{"compound": "ZrTi2NbMoN5", "space_group": "#160", "method": "r2SCAN", "remark": "the magnetic order is undecided", "magnetic moment [μB per atom]": 0.0}
{"compound": "NbWFe4", "space_group": "#186", "method": "r2SCAN", "magnetic moment [μB per atom]": 1.7}
{"compound": "AlVO(BO3)", "space_group": "#14", "method": "r2SCAN+U", "magnetic moment [μB per atom]": 0.0}
{"compound": "SiSb4", "space_group": "P21/m", "method": "r2SCAN+rVV10", "magnetic moment [μB per atom]": 0.0}
{"compound": "Ba3MgO4", "space_group": "P-6m2", "method": "r2SCAN", "magnetic moment [μB per atom]": 0.0}
{"compound": "LaNiInRuO6", "space_group": "#13", "method": "r2SCAN+U", "magnetic moment [μB per atom]": 0.0}
{"compound": "SiAs2Se5", "space_group": "#11", "method": "r2SCAN+rVV10", "magnetic moment [μB per atom]": 0.0}
{"compound": "Sr2YCoO5", "space_group": "#9", "method": "r2SCAN+U", "magnetic moment [μB per atom]": 0.0}
{"compound": "PdTiS2", "space_group": "#12", "method": "r2SCAN+rVV10", "magnetic moment [μB per atom]": 0.0}
{"compound": "MgInSi", "space_group": "#11", "method": "r2SCAN", "magnetic moment [μB per atom]": 0.0}
{"compound": "ErHfZnSi2", "space_group": "#63", "method": "r2SCAN", "remark": "4f moments left out", "magnetic moment [μB per atom]": 0.0}
{"compound": "CaPd5C3", "space_group": "#1", "method": "r2SCAN", "magnetic moment [μB per atom]": 0.0}
{"compound": "Ca2CuZnSn2", "space_group": "#156", "method": "r2SCAN", "magnetic moment [μB per atom]": 0.0}
{"compound": "BaZnTi2N4", "space_group": "#152", "method": "r2SCAN", "magnetic moment [μB per atom]": 0.0}
{"compound": "Li3AlSiO4(CO3)", "space_group": "#11", "method": "HSE06", "magnetic moment [μB per atom]": 0.0}
{"compound": "RbLiAg2Cl4", "space_group": "#23", "method": "r2SCAN+rVV10", "magnetic moment [μB per atom]": 0.0}
{"compound": "Mn4Ir2Si", "space_group": "#47", "method": "r2SCAN", "magnetic moment [μB per atom]": 0.0}
{"compound": "TaW2N5", "space_group": "#14", "method": "r2SCAN", "magnetic moment [μB per atom]": 0.0}
{"compound": "Cs6Fe9O16", "space_group": "#155", "method": "r2SCAN+U", "remark": "the magnetic order is undecided", "magnetic moment [μB per atom]": 0.1}
{"compound": "Rh2OS2", "space_group": "C2/c", "method": "r2SCAN+rVV10", "magnetic moment [μB per atom]": 0.0}
{"compound": "Na7In2IO10", "space_group": "#12", "method": "r2SCAN", "magnetic moment [μB per atom]": 0.0}
{"compound": "Tc2OBr2Cl4", "space_group": "C2/m", "method": "r2SCAN+rVV10", "magnetic moment [μB per atom]": 0.0}
{"compound": "Pb2ScOsO6", "space_group": "#12", "method": "r2SCAN", "magnetic moment [μB per atom]": 0.0}
{"compound": "LaYMo2N6", "space_group": "#11", "method": "r2SCAN", "magnetic moment [μB per atom]": 0.0}